Simulation summary

DFT (LDA) gives the rhombohedral In$_4$NAs$_3$(11$\bar{2}$0) surface in R3m (10.2 Å film) a surface energy γ of 0.4 J/m^2. PW91 predicts that the rhombohedral AgAl(11$\bar{2}$0) surface in R$\bar{3}$m (10.2 Å film) (remark: doubtful: it includes the strain energy of another functional's geometry) has a surface energy γ of 0.8 J/m^2. DFT-PBEsol gives the trigonal MgHg$_2$S$_2$Se(11$\bar{2}$0) surface in P3m1 (8.4 Å film) a surface energy γ of 0.3 J/m^2. DFT-PBEsol predicts that the (010) surface of PtNiSi2 in Pmc21 (17.3 Å film) has a surface energy γ of 2.3 J/m^2. DFT-PBE gives the (11-20) surface of GeMg2Se3 in P-3m1 (3.9 Å film) a surface energy γ of 0.2 J/m^2. PET-MAD-S 1.6 (machine-learned potential) predicts that the hexagonal LaPtIn(10$\bar{1}$0) surface in P$\bar{6}$2m (13.4 Å film) has a surface energy γ of 1.2 J/m^2. DFT-PBEsol predicts that the orthorhombic CdSb(010) surface in Pbca (12.4 Å film) has a surface energy γ of 0.4 J/m^2. SevenNet-0 (machine-learned potential) gives the (100) surface of Ni2InSb in Pmn21 (5.8 Å film) a surface energy γ of 0.9 J/m^2. DFT-PBEsol predicts that the (010) surface of C54 TiGe2 in Fddd (4.3 Å film) has a surface energy γ of 1.7 J/m^2. DFT (LDA) gives the rhombohedral Bi(11$\bar{2}$0) surface in R$\bar{3}$m (11.5 Å film) (remark: doubtful: it includes the strain energy of another functional's geometry) a surface energy γ of 0.5 J/m^2. In the lab, Bi (phase not stated) shows a mean surface energy of 0.5 J/m² (513 K). DFT-PBEsol predicts that a (110) slab of galena (PbS) in Fm$\bar{3}$m (8.5 Å film) has a surface energy γ of 0.4 J/m^2. rev-vdW-DF2 predicts that the rhombohedral Al$_2$CS(11$\bar{2}$0) surface in R$\bar{3}$m (9.6 Å film) has a surface energy γ of 1.7 J/m^2. non-SCC DFTB (tight binding) predicts that the trigonal SiC(11$\bar{2}$0) surface in P3m1 (6.2 Å film) has a surface energy γ of 2.4 J/m^2. In experiments on SiC (hexagonal, P63mc), the mean surface energy is 3 J/m². PET-OMAD-S (machine-learned potential) predicts that the (100) surface of Li2AgCd in F-43m (9.2 Å film) has a surface energy γ of 0.7 J/m^2. optB88-vdW gives the tetragonal NbAs(110) surface in I4$_1$md (3.6 Å film) (remark: doubtful: it includes the strain energy of another functional's geometry) a surface energy γ of 1.8 J/m^2. PBE+rVV10L predicts that the rhombohedral AlCu(10$\bar{1}$0) surface in R$\bar{3}$m (6.3 Å film) (remark: doubtful: it includes the strain energy of another functional's geometry) has a surface energy γ of 1.2 J/m^2. RPBE predicts that the (100) surface of ZrCuSi2 in P4/nmm (3.7 Å film) (remark: doubtful: it includes the strain energy of another functional's geometry) has a surface energy γ of 1.5 J/m^2. DFT-PBE predicts that the (110) surface of NiSi2 in Fm-3m (9.6 Å film) has a surface energy γ of 1.1 J/m^2. DFT-PBE predicts that the trigonal InGa$_2$As$_3$(11$\bar{2}$0) surface in P3m1 (6.3 Å film) has a surface energy γ of 0.5 J/m^2. DFT-PBE predicts that the monoclinic Co$_2$GeSi(001) surface in P2$_1$ (17.8 Å film) (remark: doubtful: it includes the strain energy of another functional's geometry) has a surface energy γ of 1.8 J/m^2. DFT-PBEsol gives the tetragonal RuPdZnPb(110) surface in P4mm (4.6 Å film) a surface energy γ of 0.9 J/m^2. DFT-PBEsol predicts that the (100) face of ReSi₄V in C2/m (19.1 Å thin film) has a surface energy γ of 2.7 J/m^2. PW91 predicts that the (010) surface of WMo in Cmmm (11.2 Å film) (remark: doubtful: it includes the strain energy of another functional's geometry) has a surface energy γ of 2.9 J/m^2. DFT-PBE gives the rhombohedral Sn$_2$SeTe(11$\bar{2}$0) surface in R$\bar{3}$m (8.6 Å film) (remark: doubtful: it includes the strain energy of another functional's geometry) a surface energy γ of 0.2 J/m^2. DFT-PBE gives the hexagonal K$_2$HgAs(10$\bar{1}$0) surface in P6$_3$/mmc (9.0 Å film) (remark: doubtful: it includes the strain energy of another functional's geometry) a surface energy γ of 0.0 J/m^2. MACE-MPA-0 (machine-learned potential) predicts that the 2H-AuAlO$_2$(10$\bar{1}$0) surface (10.2 Å film) has a surface energy γ of 0.8 J/m^2. PET-OMat-S (machine-learned potential) predicts that the rhombohedral YAlO$_3$(11$\bar{2}$0) surface in R$\bar{3}$c (7.9 Å film) has a surface energy γ of 1.2 J/m^2. MACE-MPA-0 (machine-learned potential) predicts that the orthorhombic Si$_2$N$_2$O(110) surface in Cmc2$_1$ (9.3 Å film) has a surface energy γ of 1.8 J/m^2. PET-OMat-S (machine-learned potential) predicts that the (100) surface of MnP-type ZrTe in Pnma (11.1 Å film) has a surface energy γ of 1.2 J/m^2. SevenNet-0 (machine-learned potential) predicts that the tetragonal CuO(101) surface in P4$_2$/mmc (5.1 Å film) has a surface energy γ of 0.5 J/m^2. revPBE+D3(BJ) predicts that the (100) surface of θ-Al2O3 in C2/m (17.2 Å film) (remark: doubtful: it includes the strain energy of another functional's geometry) has a surface energy γ of 1.2 J/m^2. In experiments on Al2O3 (phase not stated), the mean surface energy is 0.905 J/m² (face). DFT (r2SCAN) gives the cubic Cs$_2$GeI$_6$(111) surface in Fm$\bar{3}$m (13.1 Å film) (remark: doubtful: it includes the strain energy of another functional's geometry) a surface energy γ of 0.1 J/m^2.